First-principles data

Task: estimate the vdW-DF2 result for In2Al5GeSb6 (P1) (far pair) (remark: doubtful: it includes the strain energy of another functional's geometry).
Answer: defect pairing energy (negative when pairing is favourable) 0.118 eV

Q: What does r2SCAN give for Mg7CuSi4 (Pm) (far pair) (remark: doubtful)?
A: The defect pairing energy (negative when pairing is favourable) is -0.081 eV.

Q: What does r2SCAN+rVV10 give for PtNi5Co2Fe8 (Fmm2, No. 42) (short dopant–dopant distance) (remark: doubtful: it includes the strain energy of another functional's geometry)?
A: The defect pairing energy (negative when pairing is favourable) is 0.033 eV.

Q: What does r2SCAN give for MoTi8Si3C3 (Cm, No. 8) (pair arrangement: intermediate) (remark: doubtful: the reference from which the result counts may be unsound)?
A: The defect pairing energy (negative when pairing is favourable) is -0.026 eV.

Q: What does r2SCAN give for In6Ga6PN9As2 (Pm) (close pair)?
A: The defect pairing energy (negative when pairing is favourable) is -0.121 eV.

Task: estimate the r2SCAN result for Mg12CSe11 (P1, No. 1) (short dopant–dopant distance) (remark: doubtful: the cells may be in different spin or electronic states, so their differences needn't come from the stated change).
Answer: defect pairing energy (negative when pairing is favourable) -0.811 eV

Q: What does CHGNet 0.3.0 (machine-learned potential) give for a 2D sheet of Zr6PS9Te2 (short dopant–dopant distance)?
A: The defect pairing energy (negative when pairing is favourable) is -0.010 eV.

Task: estimate the PBEsol result for Pt16Sn2W9 (Immm, No. 71) (short dopant–dopant distance) (remark: doubtful).
Answer: defect pairing energy (negative when pairing is favourable) -0.227 eV

Q: What does r2SCAN give for Ta2Sr4PN5 (C2/c, No. 15) (distant pair)?
A: The defect pairing energy (negative when pairing is favourable) is -0.499 eV.

Task: estimate the PET-OMat-S (machine-learned potential) result for Ti6O11Cl (Cm, No. 8) (distant pair) (remark: doubtful: the cell, or its vacuum, may be too small for this result).
Answer: defect pairing energy (negative when pairing is favourable) 1.494 eV

Q: What does PET-OMat-S+D3(BJ) (machine-learned potential) give for Nb2Ag5ZnS8 (P1, No. 1) (short dopant–dopant distance)?
A: The defect pairing energy (negative when pairing is favourable) is 0.591 eV.

Q: What does mBEEF give for Mg4NiB15 (Cm) (close pair) (remark: doubtful: it includes the strain energy of another functional's geometry)?
A: The defect pairing energy (negative when pairing is favourable) is -1.143 eV.

Q: What does HSE06+D3(BJ) give for RhGa8Se7 (P-3m1, No. 164) (distant pair) (remark: doubtful: it includes the strain energy of another functional's geometry)?
A: The defect pairing energy (negative when pairing is favourable) is -1.331 eV.

Task: estimate the MACE-MPA-0 (machine-learned potential) result for Zn4Cd4SeO7 (Cm, No. 8) (short dopant–dopant distance).
Answer: defect pairing energy (negative when pairing is favourable) -0.671 eV

Q: What does PET-MAD-S 1.6 (machine-learned potential) give for AuPd9Mg4P4 (Cm, No. 8) (distant pair)?
A: The defect pairing energy (negative when pairing is favourable) is 0.625 eV.

Q: What does CAM-B3LYP give for TiSr5BaO8 (P4/mmm, No. 123) (pair arrangement: intermediate) (remark: doubtful: it includes the strain energy of another functional's geometry)?
A: The defect pairing energy (negative when pairing is favourable) is -0.006 eV.

Q: What does r2SCAN give for Al4GaB7P12 (Cm) (close pair) (remark: doubtful: the cell isn't fully relaxed)?
A: The defect pairing energy (negative when pairing is favourable) is -0.451 eV.

Task: estimate the HSE06 result for Ir4Mo11Ta (P1, No. 1) (distant pair) (remark: doubtful: it includes the strain energy of another functional's geometry).
Answer: defect pairing energy (negative when pairing is favourable) 0.098 eV

Task: estimate the HSE06 result for Mo5VTa6C2N6 (Cm, No. 8) (distant pair) (remark: doubtful: it includes the strain energy of another functional's geometry).
Answer: defect pairing energy (negative when pairing is favourable) 0.063 eV

Task: estimate the HSE06 result for Ru7ZnSi8 (I4/mmm, No. 139) (short dopant–dopant distance) (remark: doubtful: it includes the strain energy of another functional's geometry).
Answer: defect pairing energy (negative when pairing is favourable) -0.271 eV

Task: estimate the mBEEF result for Sn2Bi10Se9O12 (P1) (close pair) (remark: doubtful: it includes the strain energy of another functional's geometry).
Answer: defect pairing energy (negative when pairing is favourable) -1.077 eV

Task: estimate the r2SCAN+rVV10 result for Ga14Se7Bi2Te12 (P1, No. 1) (pair arrangement: intermediate) (remark: doubtful: it includes the strain energy of another functional's geometry).
Answer: defect pairing energy (negative when pairing is favourable) -0.025 eV

Task: estimate the PET-OMat-S (machine-learned potential) result for Ag4Te11SI4 (P1, No. 1) (short dopant–dopant distance).
Answer: defect pairing energy (negative when pairing is favourable) -0.072 eV

Task: estimate the r2SCAN result for Rh3Al2Pt22 (P1) (far pair) (remark: doubtful: the reference from which the result counts may be unsound).
Answer: defect pairing energy (negative when pairing is favourable) 0.281 eV

Q: What does HSE06 give for Sr4Zn3SF13 (P-62m) (middle pair) (remark: doubtful: the cell's symmetry or starting geometry may have kept it from a lower structure)?
A: The defect pairing energy (negative when pairing is favourable) is 0.350 eV.

Task: estimate the HSE06+D3(BJ) result for Ga21In3Te10Br2S12 (P3, No. 143) (short dopant–dopant distance) (remark: doubtful: it includes the strain energy of another functional's geometry).
Answer: defect pairing energy (negative when pairing is favourable) 0.150 eV

Q: What does r2SCAN give for AuY7O12 (C2/c, No. 15) (distant pair) (remark: doubtful: the cells may be in different spin or electronic states, so their differences needn't come from the stated change)?
A: The defect pairing energy (negative when pairing is favourable) is 0.008 eV.

Q: What does PBEsol give for In7TaPd8 (I4mm, No. 107) (short dopant–dopant distance) (remark: doubtful)?
A: The defect pairing energy (negative when pairing is favourable) is -0.191 eV.

Q: What does AM05 give for Sn7GaSi6Ge10 (P1, No. 1) (distant pair) (remark: doubtful: it includes the strain energy of another functional's geometry)?
A: The defect pairing energy (negative when pairing is favourable) is 0.103 eV.

Task: estimate the optPBE-vdW result for La8Sb2Se5S (Cm, No. 8) (distant pair) (remark: doubtful: it includes the strain energy of another functional's geometry).
Answer: defect pairing energy (negative when pairing is favourable) 0.032 eV

Q: What does HSE06 give for HfZr9Ga6O2 (P1) (far pair) (remark: doubtful: it includes the strain energy of another functional's geometry)?
A: The defect pairing energy (negative when pairing is favourable) is -0.153 eV.

Task: estimate the PBEsol result for BiMg7Te8 (Cm, No. 8) (short dopant–dopant distance) (remark: doubtful: the cell's symmetry or starting geometry may have kept it from a lower structure).
Answer: defect pairing energy (negative when pairing is favourable) -1.362 eV